the reaction Mo(C6H6)2* → Mo(cyclo[CCHCHCHCHCH])(C6H6)* + H* on Si-terminated tetragonal MoSi2(112) by harmonic transition-state theory on optB88-vdW//rev-vdW-DF2 (remark: the same calculation in rev-vdW-DF2 missed its lab check on barriers; the barrier may be too low, as DFT didn't follow the whole path; no saddle, as the path falls straight to the products) => log10 of the forward rate constant in s⁻¹ at 200 °C 8.3, log10 of the forward rate constant in s⁻¹ at 300 °C 9.0, log10 of the forward rate constant in s⁻¹ at 400 °C 9.6, log10 of the site-normalized backward rate constant in s⁻¹ at unit coverages, 300 °C -10.9, log10 of the reactive sticking probability at 300 °C 0.0
Cu impurity in the Σ5 (001) twist GB of bcc Mo, one solute atom per 0.99 nm² by RPBE (remark: the same calculation in r2SCAN missed its lab check) => E<sub>seg</sub>,min (from a bulk Mo substitutional site, negative if bound) -0.74 eV
reaction Ru(cymene)(chd)(g) + 7 HCOOH(g) → Ru(s) + 14 CO(g) + 9 CH4(g), chd: 1,3-cyclohexadiene, cymene: p-cymene by CCSD(T) with measured sublimation enthalpies => enthalpy of reaction at 298 K 2.74 eV
amorphous In-Zn oxide (In:Zn = 1:1), In atom (neighbours O at 2.08, 2.15, 2.16 and 2.19 Å; H at 1.85 Å; nearest metal Zn at 2.97 Å; 1.85 Å from the defect) at an O vacancy holding two H (charge +2; as one H on metal and a hydroxyl; the missing O was bonded to 2 In and 1 Zn; nearest metals Zn at 1.9 Å, In at 2.0 Å, In at 2.3 Å, In at 3.2 Å and In at 3.4 Å) by r²SCAN (remark: such values missed their lab check, which had only other elements; a learned potential made the glass) => quadrupole coupling constant C_Q of ¹¹⁵In 104 MHz, quadrupolar asymmetry parameter η<sub>Q</sub> 0.34
free-standing (-111) slab of monoclinic (P21/c) HfO<sub>2</sub> with 5 cation layers, with 1 HCl taken up on each face per 44 Å² cell by one-shot HSE06 on r2SCAN+rVV10 orbitals and geometries (remark: not checked against measurements; sensitive to the arrangement of H) => Δ(E<sub>vac</sub> − E<sub>VBM</sub>) relative to the bare film (bulk VBM, mean of the two faces) 0.11 eV
N on O's site in amorphous Ga2O3, at an O site originally bonded to Ga at 1.86 Å, Ga at 1.89 Å, Ga at 1.96 Å, Fermi level at the conduction band minimum, against ½N2 and ½O2 by HISS (remark: a learned potential made the glass; not checked against measurements, and a related check on crystals missed; a single hole may be bound too weakly; one site in one model) => formation energy of the defect in the 0 charge state 4.56 eV
YNi2Al3 (P6/mmm), r2SCAN structure by r2SCAN + Boltzmann transport with a constant mean free path (remark: this method missed its lab check; the mean Hall coefficient's sign depends on the scattering that is assumed) => ordinary low-field Hall coefficient R<sub>H</sub> for B ∥ a at 295 K (negative for electrons) 1.57 ×10⁻¹⁰ m³/C, 295 K low-field ordinary Hall coefficient (B along c, electrons negative, holes positive) -10.5 ×10⁻¹⁰ m³/C, directional mean of the ordinary Hall coefficient for ω<sub>cτ</sub> ≪ 1 at 295 K (R<sub>H</sub> < 0 for electrons) -2.45 ×10⁻¹⁰ m³/C
one Mn atom on free-standing graphene with a six-atom hole (one ring) whose 6 rim atoms each carry one F, where it lands by r2SCAN+rVV10 (remark: this method missed its lab check) => distance of the atom from the monolayer mid-plane 1.98 Å
TiN (titanium nitride) (Fm-3m), (9 -1 1)-oriented surface, unreconstructed, vicinal to (100), second lowest-energy edge termination in PBEsol at midway chemical potentials, whose least coordinated atom is Ti with 3 neighbours, with 0.5 fewer N atoms per period than the crystal and its terraces would have by r2SCAN+rVV10 on rescaled PBEsol geometries (remark: not checked against measurements; run without spin, though a magnetic state lies lower) => specific surface energy (chemical potentials midway between the pure elements' limits) 2.35 J/m^2
surface reaction CH<sub>2</sub>CHCH<sub>2</sub>* + O* ⟶ CH<sub>2</sub>CHCH* + OH* on the Co(0001) slab by RPBE//rev-vdW-DF2 => activation barrier with respect to the separately adsorbed reactants 1.15 eV
bare (111) face of copper, reaction MoCl5 → MoCl4* + Cl* at a full inhibitor layer of acetic acid (bound by AcOH → C2H3O2* + ½ H2; 6.7 per nm²), less one molecule per cell,, 1.48 nm² cell by rev-vdW-DF2//r2SCAN+rVV10 (remark: not checked against measurements; the inhibitors move aside, over an unknown barrier) => ΔE, separated reactants → adsorbed products -1.71 eV
RuSi (Pm-3m), B trapped at a vacancy of Si, B next to 4 Ru and 1 Si, including the vacancy's formation, B taken from α-rhombohedral B, removed Si referred to the pure element by RPBE on rescaled r2SCAN geometries (remark: not checked against measurements) => heat of solution without zero-point correction 1.61 eV
wurtzite-type AlN with strontium substituted on 25% and zirconium on 25% of the cation sites, stress-free, one quasi-random Al24Sr12Zr12N48 cell, single domain by GGA-PBEsol (remark: not checked against measurements) => e<sub>33</sub> 2.02 C/m², e<sub>31</sub> -0.46 C/m², e<sub>15</sub> -0.38 C/m², e<sub>31</sub>,f -1.95 C/m²
gas-phase reaction Hf(MeCp)2(CH3)2 + SiH3NHSiH3 → Hf(N(SiH3)2)(MeCp)(CH3)2 + MeCpH, second reactant: a molecular model of an imide bridge; surface modeled: silicon nitride; MeCpH: 1-methylcyclopentadiene by r2SCAN-D4//ωB97X-D3(BJ) (remark: not checked against measurements) => enthalpy change of the reaction at 298 K 54.7 kJ mol⁻¹
tetragonal (P42/nmc) ZrO2 with Ce on 18.8% of the cation sites, stress-free, one quasi-random Zr26Ce6O64 cell by LDA (remark: not checked against measurements) => orientationally averaged ε<sub>∞</sub> 6.07
SiO<sub>2</sub>(0001) (α-quartz) with a surface hydroxyl density of 9.7 nm⁻² in the form of geminal silanols, etch step (*O)2Si(OH)2 + COF2(g) → (*O)2SiF(OH) + COF(OH)(g) (COF2 replacing OH), 1.44 nm² cell by rev-vdW-DF2//r2SCAN+rVV10 (remark: not checked against measurements) => E<sub>ads</sub> before reaction (negative = bound) -0.24 eV, ΔE (separated reactants → separated products) -0.45 eV, energy of the adsorbed product state with respect to the separated reactants -1.18 eV, energy of the desorbed gaseous product relative to its adsorbed state 0.73 eV
amorphous In-Ga-Zn oxide (In:Ga:Zn = 10:1:1), In atom (neighbours O at 2.11, 2.11, 2.11, 2.23, 2.26 and 2.30 Å; nearest metal Ga at 3.02 Å; 5.13 Å from the defect) at an O vacancy (charge +1; the missing O was bonded to 2 In and 1 Ga; nearest metals Ga at 2.0 Å, In at 2.3 Å, In at 2.7 Å, Zn at 3.6 Å and Ga at 3.8 Å) by r²SCAN (remark: not checked against measurements; a learned potential made the glass; this method's Ga and In couplings were 30 to 70% too small in two measured radicals; the isotropic part lacks core polarization; this form is never the stable one in HSE06) => isotropic hyperfine parameter a for In-115 61.4 MHz, A<sub>min</sub>(¹¹⁵In) (hyperfine principal value of smallest magnitude) 58.3 MHz, ¹¹⁵In hyperfine coupling tensor principal component (intermediate in magnitude) 58.7 MHz, A<sub>max</sub>(¹¹⁵In) (hyperfine principal value of largest magnitude) 67.2 MHz
SiI4 adsorbed on Si-terminated CoSi2(111) by RPBE//rev-vdW-DF2 (remark: the same calculation in rev-vdW-DF2 missed its lab check) => E<sub>ads</sub> (negative if bound) 0.32 eV, ΔE<sub>form</sub> with HI, SiH<sub>4</sub> and H<sub>2</sub> gases as the energy reference -2.00 eV
diamond cubic silicon, B at a substitutional site (B<sub>Si</sub>), charge -1, no free-carrier scattering, 1e20 defects/cm³ by PBEsol (partly with r2SCAN force constants) + T-matrix and Boltzmann transport (remark: the same calculation in r2SCAN missed its lab check on dopants that give free carriers) => lattice thermal conductivity κ<sub>L</sub> at room temperature in the mass-only approximation for defect scattering 119 W/m-K, LTC at room temperature with the defect modelled solely by changes in interatomic force constants 115 W/m-K
the aqueous cleavage of the Si-Cl bond of SiCl(OH)2-Cl by OH⁻, 3 further explicit waters, etchant at 1 mol/L, direct path with no adduct by DLPNO-CCSD(T)/CBS//B3LYP-D4 plus ωB97M-V/SMD solvation (remark: this method missed its lab check; the change with temperature is unreliable) => log10 of the Eyring rate constant per bond (s⁻¹) at 80 °C and 1 M etchant 5.3
Al(N(CH<sub>3</sub>)<sub>2</sub>)F* decomposition to AlF* and N(CH<sub>3</sub>)<sub>2</sub>* on the Al termination of RuAl(100) by rev-vdW-DF2 => length of the breaking Al-N bond in the transition state 3.19 Å, imaginary frequency of the transition state (magnitude, rigid slab) 135 cm^-1, net Bader charge of the adsorbate at the transition state -1.18 e, zero-point vibrational energy correction to the forward reaction barrier -0.07 eV
amorphous InGaZnO<sub>4</sub> quenched at 270 K/ps, Ga atom (bonded to 4 O at 1.83 to 1.88 Å), defect-free, quenched sample 4 by HSE06 on r2SCAN geometries (remark: such values missed their lab check; a learned potential made the glass) => C_Q (e²qQ/h) of ⁷¹Ga -18.6 MHz
surface-bound PF<sub>3</sub> on the mixed Al/Co-terminated (110) plane of CoAl, 0.91 nm² cell by RPBE//rev-vdW-DF2 (remark: not checked against measurements; a forced packing, past saturation) => average E<sub>ads</sub> at 6.6 adsorbates/nm², negative for exothermic adsorption -0.11 eV
gaseous MnH(CO)4, name: tetracarbonylhydridomanganese by binary-encounter-Bethe (BEB) theory on Hartree-Fock orbitals with an ωB97M-V threshold (remark: not checked against measurements; Hartree-Fock's electronic state may differ from DFT's) => maximum total electron ionization cross section σ<sub>max</sub> 14.1 Å², E(σ<sub>max</sub>) for electron-impact ionization 98 eV